| Crystal | Space group | System | Method | Remark | Mean electron effective mass [electron masses] |
|---|---|---|---|---|---|
| Ba3SrNb2O9 | P-3m1 | -1.2% uniaxial strain along [11-20] | PBEsol | doubtful: the result may have an error that comes from the set-up or the analysis | 0.75 |
| Cu2Bi2O2SSe | No. 99 | - | LDA | - | 0.19 |
| ordered Mg0.2Zn0.8S0.2Se0.8 | No. 160 | (10-10) biaxial strain, ε = +0.75% | r2SCAN | - | 0.15 |
| Pb2Cd3Se3Te2 | No. 160 | - | r2SCAN | doubtful | 0.27 |
| Sc5Ga3N8 | C222 | - | r2SCAN | doubtful | 0.42 |
| NaMnAsO4 | No. 82 | - | HSEsol | - | 0.44 |
| Pb2AuCuS2F2 | P-4m2 | - | LAK | - | 0.77 |
| C2H6N4S2 | No. 14 | - | rVV10 | - | 3.08 |